## conversion of adsorbed HCOOH to adsorbed HCOO plus adsorbed hydrogen on Ru(10-15) covered beforehand by 1.2 DMBD per nm², 1.69 nm² cell, dmbd: 2,3-dimethylbutadiene
optB88-vdW//rev-vdW-DF2 results
remark: the same calculation in rev-vdW-DF2 missed its lab check on clean surfaces' barriers; any barrier to entering the layer is left out
energy of the transition state relative to the gas-phase reactant: -0.89 eV